Calculated properties

With r2SCAN+rVV10, we obtain for CsSm2CuSe4 [Cmcm] a one-dimensional r.m.s. amplitude of vibration of cesium atoms at 0 K of 0.044 Å, a one-dimensional r.m.s. amplitude of vibration of samarium atoms at 0 K of 0.037 Å, a one-dimensional r.m.s. amplitude of vibration of copper atoms at 0 K of 0.053 Å and a one-dimensional r.m.s. amplitude of vibration of selenium atoms at 0 K of 0.043 Å. Calculations on ZnBeTe₂ [Pmc2₁] (T = 600 K) with r2SCAN+rVV10 yield a frequency ω at which the normalized cumulative κL reaches 50% of 42 cm-1 and a frequency ω at which the normalized cumulative κL reaches 90% of 95 cm-1. With HSE06+SOC, we obtain for holes in Rb₃(CO₃)F [R-3c] (remark: The holes are so heavy that they may hop rather than move in bands, which the calculation assumes) a S at carrier concentration 1e+18 cm⁻³ and T = 300 K of 714 μV K⁻¹, a S at carrier concentration 1e+19 cm⁻³ and T = 300 K of 516 μV K⁻¹, a S at carrier concentration 1e+20 cm⁻³ and T = 300 K of 319 μV K⁻¹ and a S at carrier concentration 1e+21 cm⁻³ and T = 300 K of 127 μV K⁻¹. With r2SCAN+rVV10, we obtain for TiP2S8 [P-4n2] (at 600 K) a wavenumber below which modes carry 50% of the heat in a polycrystal with 100 nm grains of 40 cm-1 and a wavenumber below which modes carry 90% of the heat in a polycrystal with 100 nm grains of 90 cm-1. Calculations on holes in Hg₃TeSe₂ [Cc] with r2SCAN+SOC (remark: The undoped crystal's own electrons and holes change the coefficient by 10 μV/K or more up to 10¹⁹ per cm³ at 300 K, up to 10²⁰ at 600 K and up to 10²⁰ at 900 K, and the second set's often at heavier doping and lower temperature too. Those values, of which some even have their sign reversed, hang on the gap, and on giving electrons and holes the same relaxation time. r2SCAN can close a real gap. HSE06 gives these bands a gap of 0.01 eV) yield a largest ratio of power factor to scattering time at 300 K with a thermopower of at least 100 μV/K in magnitude of 4.8 ×10¹⁰ W/(m K² s) and a largest ratio of power factor to scattering time at 600 K with a thermopower of at least 100 μV/K in magnitude of 16 ×10¹⁰ W/(m K² s). With r2SCAN+rVV10, we obtain for germanium diphosphide (GeP₂) [Pbam] (T = 600 K) a wavenumber below which modes carry 50% of the heat in a polycrystal with 100 nm grains of 94 cm-1 and a wavenumber below which modes carry 90% of the heat in a polycrystal with 100 nm grains of 180 cm-1. Calculations on holes in Ba₂MgP₂ [Cmc2₁] with r2SCAN+SOC yield a S at carrier concentration 1e+18 cm⁻³ and T = 900 K of 671 μV K⁻¹, a S at carrier concentration 1e+19 cm⁻³ and T = 900 K of 482 μV K⁻¹, a S at carrier concentration 1e+20 cm⁻³ and T = 900 K of 292 μV K⁻¹ and a S at carrier concentration 1e+21 cm⁻³ and T = 900 K of 134 μV K⁻¹. Calculations on Mg2GeSiN4 [Pmn21] with r2SCAN (remark: signs depend on the cell's orientation) yield a piezoelectric coefficient d15 of 5.6 pC/N, a piezoelectric coefficient d24 of 2.6 pC/N, a piezoelectric coefficient d31 of 1.5 pC/N, a piezoelectric coefficient d32 of 3.9 pC/N and a piezoelectric coefficient d33 of -5.7 pC/N. Calculations on NiPdO3 [R-3] (at 600 K) with r2SCAN+U yield an a-axis κph within one 100 nm crystallite of 8.0 W/m-K, an intragrain lattice thermal conductivity along b for a grain size of 100 nm of 8.0 W/m-K and an intragrain lattice thermal conductivity along c for a grain size of 100 nm of 5.9 W/m-K. Calculations on holes in SrBi2Ta2O9 [Aea2] with r2SCAN+SOC yield a S at carrier concentration 1e+18 cm⁻³ and T = 900 K of 830 μV K⁻¹, a S at carrier concentration 1e+19 cm⁻³ and T = 900 K of 632 μV K⁻¹, a S at carrier concentration 1e+20 cm⁻³ and T = 900 K of 433 μV K⁻¹ and a S at carrier concentration 1e+21 cm⁻³ and T = 900 K of 233 μV K⁻¹. Calculations on SrIrTeO₆ [P312] with r2SCAN and HSE06 yield an elastic constant C11 of 225 GPa, an elastic constant C12 of 121 GPa, an elastic constant C13 of 57.8 GPa, an elastic constant C33 of 105 GPa, an elastic constant C44 of 38.6 GPa and an elastic constant C15 of -15.5 GPa. With r2SCAN, we obtain for Na₄Ga₃Ge₃O₁₂Cl [P-43n] a largest ωLO among the polar modes of 854 cm-1.